Relaxed structures from a DFT study of the ligand transfer F* + Zn(C2H5)2 → C2H5* + ZnF(C2H5), which hands C2H5 to a top In atom (originally bonded to 6 F) on InF3(01-12)

They can include metastable forms and reference structures, such as a clean host or a free molecule. Learned potentials proposed many of the starting structures, and made any amorphous part.

A slab (C4F72H10In24Zn), relaxed in r2SCAN+rVV10 with the first 24 atoms held:
111
Lattice="11.4597 0 0 5.7299 10.2496 0 0 0 27.5" pbc="T T F"
F 4.925 1.24 6.003
F 10.655 1.24 6.003
F 7.801 6.435 6
F 13.531 6.436 6
F 10.554 8.828 6.565
F 16.284 8.828 6.565
F 7.689 9.105 6.56
F 13.419 9.105 6.56
F 5.389 3.709 6.727
F 11.118 3.709 6.727
F 2.524 3.971 6.723
F 8.254 3.971 6.723
In 0.406 0.037 7.272
In 6.136 0.037 7.272
F 1.966 1.437 7.312
F 7.696 1.437 7.312
In 3.796 2.465 7.317
In 9.526 2.465 7.317
In 6.662 5.218 7.319
In 12.392 5.218 7.319
F 4.825 6.239 7.313
F 10.555 6.239 7.314
In 9 7.645 7.278
In 14.73 7.645 7.277
F 4.702 0.972 8.469
F 10.482 1.022 8.491
F 7.551 6.741 8.459
F 13.296 6.713 8.46
F 15.368 8.351 9.127
F 9.622 8.451 9.086
F 12.449 9.54 9.12
F 3.752 3.338 9.206
F 9.41 3.328 9.202
F 6.595 4.331 9.201
F 12.371 4.277 9.175
F 6.779 9.634 9.167
F 11.565 6.71 10.425
F 8.721 0.838 10.572
F 3.014 0.858 10.646
F 5.954 1.72 10.634
F 8.771 5.895 10.566
F 14.521 5.868 10.609
F 5.843 6.75 10.563
F 11.679 1.725 10.819
In 9.807 7.627 10.966
In 4.113 2.55 11.106
In 9.792 2.531 11.096
In 6.945 5.096 11.127
In 12.668 5.073 11.094
In 15.502 7.628 11.097
In 12.654 10.208 11.09
In 6.962 10.208 11.202
F 13.615 8.411 11.416
F 10.801 4.285 11.519
F 8.036 8.473 11.598
F 16.6 9.317 11.563
F 2.343 3.444 11.683
F 8.015 3.426 11.705
F 5.174 4.215 11.719
F 10.895 9.259 11.671
F 10.148 6.812 12.856
F 7.134 0.691 13.023
F 4.426 1.772 13.018
F 7.261 5.912 13.03
F 12.9 5.939 12.996
F 4.298 6.75 12.97
F 9.894 1.825 13.057
F 1.567 0.489 13.189
F 14.825 9.154 13.622
F 12.061 3.493 13.652
F 6.375 3.561 14.348
F 6.082 8.609 14.374
F 9.473 9.422 14.426
F 3.444 4.083 14.54
F 9.307 4.352 14.546
In 10.434 7.684 14.653
In 7.86 0.033 14.849
In 10.532 2.714 14.841
In 13.05 4.916 14.821
In 4.324 7.686 14.825
F 12.236 8.662 14.788
In 4.709 2.448 14.942
In 7.427 5.252 14.98
In 7.469 10.075 15.19
F 11.394 0.988 15.446
F 8.663 6.915 15.417
F 2.953 1.6 15.541
F 11.466 6.157 15.484
F 14.232 6.478 15.526
F 6.144 0.989 15.601
F 8.764 1.768 15.552
F 5.664 6.242 15.567
F 11.919 3.704 16.138
F 14.827 9.107 16.118
F 5.168 3.149 16.837
F 7.626 4.403 16.821
H 7.374 8.246 17.175
C 7.603 9.312 17.207
Zn 6.91 2.68 17.513
H 8.649 9.419 17.504
H 9.921 2.004 17.924
H 5.627 9.946 17.869
H 1.152 0.888 18.16
C 6.674 10.066 18.152
H 7.912 0.514 18.259
C 7.927 1.526 18.677
C 9.369 2.001 18.866
H 6.785 9.7 19.178
H 9.417 3.014 19.271
H 9.919 1.348 19.551
H 7.412 1.462 19.639

A slab (C2F71H5In24), relaxed in r2SCAN+rVV10 with the first 24 atoms held:
102
Lattice="11.4597 0 0 5.7299 10.2496 0 0 0 27.5" pbc="T T F"
F 4.925 1.24 6.003
F 10.655 1.24 6.003
F 7.801 6.435 6
F 13.531 6.436 6
F 10.554 8.828 6.565
F 16.284 8.828 6.565
F 7.689 9.105 6.56
F 13.419 9.105 6.56
F 5.389 3.709 6.727
F 11.118 3.709 6.727
F 2.524 3.971 6.723
F 8.254 3.971 6.723
In 0.406 0.037 7.272
In 6.136 0.037 7.272
F 1.966 1.437 7.312
F 7.696 1.437 7.312
In 3.796 2.465 7.317
In 9.526 2.465 7.317
In 6.662 5.218 7.319
In 12.392 5.218 7.319
F 4.825 6.239 7.313
F 10.555 6.239 7.314
In 9 7.645 7.278
In 14.73 7.645 7.277
F 4.713 0.996 8.479
F 10.477 1.017 8.49
F 7.561 6.734 8.462
F 13.294 6.715 8.459
F 15.375 8.347 9.126
F 9.625 8.447 9.086
F 12.457 9.559 9.123
F 9.412 3.315 9.21
F 3.758 3.401 9.166
F 12.382 4.266 9.169
F 6.584 4.355 9.223
F 6.765 9.62 9.166
F 11.564 6.693 10.409
F 8.737 0.824 10.611
F 2.98 0.871 10.552
F 5.979 1.726 10.618
F 8.753 5.888 10.609
F 14.535 5.865 10.594
F 5.852 6.741 10.605
F 11.685 1.721 10.82
In 4.112 2.538 11.01
In 9.812 7.616 10.965
In 9.802 2.532 11.113
In 12.682 5.067 11.085
In 15.503 7.631 11.096
In 12.662 10.211 11.108
In 6.934 5.079 11.179
In 6.966 10.204 11.202
F 13.607 8.401 11.407
F 10.817 4.284 11.523
F 8.047 8.475 11.603
F 10.888 9.27 11.636
F 16.602 9.319 11.566
F 2.368 3.436 11.663
F 8.009 3.397 11.711
F 5.172 4.154 11.753
F 10.208 6.822 12.846
F 4.36 1.65 12.883
F 12.955 5.903 12.988
F 4.289 6.748 12.962
F 7.066 0.682 13.067
F 9.915 1.825 13.068
F 7.247 5.815 13.113
F 1.63 0.499 13.181
F 14.783 9.155 13.622
F 12.087 3.465 13.657
F 6.062 8.651 14.302
F 9.523 9.438 14.365
F 6.282 3.546 14.463
F 9.319 4.331 14.552
F 3.467 3.952 14.676
In 10.448 7.679 14.661
In 4.733 2.282 14.767
In 13.077 4.886 14.817
In 4.327 7.699 14.811
In 7.854 0.035 14.892
In 10.544 2.708 14.869
F 12.239 8.668 14.862
In 7.442 5.231 15.101
In 7.497 10.019 15.166
F 11.491 1.01 15.438
F 11.483 6.131 15.447
F 8.66 6.972 15.379
F 14.254 6.443 15.496
F 6.103 0.989 15.631
F 8.826 1.707 15.573
F 5.655 6.294 15.566
F 3.126 1.494 15.675
F 11.961 3.691 16.146
F 14.838 9.088 16.12
F 7.589 4.514 16.906
H 7.232 8.272 17.205
C 7.667 9.272 17.183
H 8.737 9.169 17.377
H 0.203 0.041 18.013
H 1.687 0.977 18.117
C 7.008 10.217 18.18
H 7.16 9.86 19.203
